DFT results

With HSE06, we obtain for Sn_Sb in Nb2SbTi [No. 131] (1-in-8 replacement) a substitution energy of 0.62 eV.

With r2SCAN, we obtain for Sb_Bi in BiYZr [No. 139] (1-in-10 replacement) a substitution energy of -0.77 eV.

With r2SCAN+D3(BJ), we obtain for Lu_Hf in HfS3 (hafnium trisulfide) [No. 11] (1-in-8 replacement) a substitution energy of 0.61 eV.

Calculations on Y_In in delafossite copper indium oxide (1-in-7 replacement) with LDA (remark: doubtful: it includes the strain energy of another functional's geometry) yield a substitution energy of -4.83 eV.

Calculations on As_N (next to 1 Ge and 3 Si) in Ge2N8Si3Zr [No. 44] (1-in-16 replacement) with LDA (remark: doubtful: it includes the strain energy of another functional's geometry) yield a substitution energy of 4.12 eV.

With HSE06, we obtain for P substituting for Te in Pd2BiTe3 [P-3m1] (1 in 18) a substitution energy of 0.83 eV.

Calculations on I_S (site 1 of 3) in Pt4S3Se7Ti [No. 156] (1-in-9 replacement) with r2SCAN+D3(BJ) yield a substitution energy of 0.87 eV.

With r2SCAN, we obtain for Re_Zn in InGaZnO4 (IGZO) [No. 160] (1-in-4 replacement) a substitution energy of 5.29 eV.

With PBEsol, we obtain for Ag_Cr in Cr3Si (trichromium silicide) [No. 223] (1-in-24 replacement) a substitution energy of 3.45 eV.

Calculations on Fe_Li (3-fold site) in anticotunnite lithium oxide (1-in-16 replacement) with r2SCAN yield a substitution energy of 4.35 eV.

Calculations on P_B in Mg3BN3 (magnesium boron nitride) [No. 123] (1-in-8 replacement) with PBEsol (remark: doubtful) yield a substitution energy of 1.82 eV.

Calculations on Pb_Ti in AsNTi2 [No. 194] (1-in-16 replacement) with mBEEF (remark: doubtful: it includes the strain energy of another functional's geometry) yield a substitution energy of 6.88 eV.

Calculations on Se substituting for Te (site 2 of 4) in Cd5STe4 [Cm] (1 in 12) with r2SCAN+D4 (remark: doubtful: it includes the strain energy of another functional's geometry) yield a substitution energy of -0.39 eV.

Calculations on S substituting for P in Nb4InC2P [P-6m2] (1 in 4) with r2SCAN+D3(BJ) yield a substitution energy of -0.32 eV.

With PET-OMat-S (machine-learned potential), we obtain for In_V in Pd3V [No. 221] (1-in-8 replacement) a substitution energy of -1.01 eV.

Calculations on Ta substituting for Nb in Zr3NbCu2 [P4/mmm] (1 in 4) with PET-MAD-S 1.6 (machine-learned potential) (remark: doubtful: it relaxed to a cell whose proportions differ from the given one's by over 8%) yield a substitution energy of 0.09 eV.

Calculations on Sb_Hf (15-fold site) in Hf5Si3 [No. 193] (1-in-20 replacement) with PET-OMat-S (machine-learned potential) yield a substitution energy of 2.38 eV.

Calculations on Zr_Ca in CaCu4In [No. 216] (1-in-4 replacement) with TM (remark: doubtful: it includes the strain energy of another functional's geometry) yield a substitution energy of -0.51 eV.

With optPBE-vdW, we obtain for Pb_Ag in chalcopyrite silver aluminum sulfide (1-in-8 replacement) (remark: doubtful: it includes the strain energy of another functional's geometry) a substitution energy of 1.65 eV.

Calculations on Nb substituting for Al in AgAlO2 [Pna21] (1 in 8) with PBEsol yield a substitution energy of 1.76 eV.

Calculations on V substituting for Ti in Ti3Nb2Ge3 [P63/mcm] (1 in 12) with PET-OMat-S (machine-learned potential) yield a substitution energy of 0.90 eV.

Calculations on Cu_Pd in HfMgPd2 [No. 194] (1-in-16 replacement) with r2SCAN yield a substitution energy of 1.09 eV.

With PET-OMat-S (machine-learned potential), we obtain for Zn substituting for Pd in Y2PdGa [P21/m] (1 in 8) a substitution energy of 1.09 eV.

Calculations on Ge substituting for P in GaAl5PAs5 [Pmm2] (1 in 4) with PET-MAD-S 1.6 (machine-learned potential) yield a substitution energy of 1.89 eV.